DFT results

When tetragonal Au-Mn compound Au$_{3}$Mn$_{2}$ in #139 is calculated with DFT-r2SCAN (remark: not the ground state), the lowest optical phonon at the zone centre (negative if imaginary) is 66.79 cm⁻¹. When Ga3AlSbN3 in Pm is calculated with DFT-PBEsol, the lowest optical phonon at the zone centre (negative if imaginary) is 80.18 cm⁻¹. When rhombohedral lead selenide PbSe in #166 is calculated with rVV10, the lowest optical phonon at the zone centre (negative if imaginary) is 33.09 cm⁻¹. When Rb2CdF2Cl2 in I4/mmm (at 1.5 GPa) is calculated with DFT-PBEsol, the lowest optical phonon at the zone centre (negative if imaginary) is 54.22 cm⁻¹, the mean electronic relative permittivity is 2.754, the long-wavelength refractive index (mean over directions) is 1.660 and the birefringence (extraordinary less ordinary index) is 0.059. We ran SevenNet-0 (machine-learned potential) on cubic Hf-Pd-Ag-Al compound HfPdAgAl in #216 (under 5 GPa) and found that its lowest optical phonon at the zone centre (negative if imaginary) is 98.87 cm⁻¹. When monoclinic Cd$_{2}$K$_{2}$OSe$_{2}$ in #12 ((010) plane strained biaxially by +1.5%) is calculated with DFT-r2SCAN, the lowest optical phonon at the zone centre (negative if imaginary) is 61.08 cm⁻¹. We ran DFT-PBEsol on tetragonal Ta-Ru compound Ta$_{2}$Ru in #139 and found that its lowest optical phonon at the zone centre (negative if imaginary) is 148.2 cm⁻¹, its resistivity from phonons at 300 K (in the basal plane) is 45.81 μΩ cm, its resistivity from phonons at 300 K (along c) is 64.91 μΩ cm, its electron-phonon coupling constant λ is 1.732 and its electrons' mean free path at 300 K is 2.800 nm. When Ti4C2GeAl in P-6m2 is calculated with DFT-PBEsol, the lowest optical phonon at the zone centre (negative if imaginary) is 104.1 cm⁻¹, the resistivity from phonons at 300 K (in the basal plane) is 14.33 μΩ cm, the resistivity from phonons at 300 K (along c) is 27.13 μΩ cm, the electron-phonon coupling constant λ is 0.214 and the electrons' mean free path at 300 K is 10.92 nm.